At the r2SCAN+rVV10 level, a surface Si atom (bonded to 4 Ni and Si, and to O of the adsorbate; 0.1 Å above the adsorbate-free surface's top heavy atom; one of 2 alike) beside reacted O2 (split into 2 × O (on Si)) on clean NiSi(010) surface (indexed in Pnma with b as the shortest axis) (adsorbate coverage of 0.89 per nm²) (remark: the thin slab distorts; the surface is metastable, as it has a lower form; other products may be lower) shows a length of the shortest silicon–nickel bond of 2.31 Å, a maximum Si–Ni bond length of 2.41 Å, a length of the Si–Si bond of 2.50 Å and a bond length between surface Si and adsorbate O of 1.71 Å. According to r2SCAN-D4//ωB97X-D3(BJ), the gas-phase dissociative electron attachment e⁻ + SiI4 → SiI3 + I⁻ (remark: not checked against measurements) has a thermochemical threshold at 0 K of -0.35 eV. At the LAK on r2SCAN geometries level, an O atom (bonded to 3 In and 1 Ga at 1.89 to 2.45 Å) in amorphous In-Ga-O with In:Ga = 3:1 (pristine structure from quench run 4) (remark: such values missed their lab check; a learned potential made the glass) shows a C_Q (e²qQ/h) of ¹⁷O of 3.53 MHz. According to ωB97M-V//ωB97X-D3(BJ), the gas-phase dissociation SiF4(NHMe2)⁻ (in loosely held pieces) → SiF3(NHMe2) + F⁻ (remark: not checked against measurements; the ion is at best metastable; a dipole-bound anion wouldn't show in this basis) has a ΔE_diss(0 K) of 2.91 eV.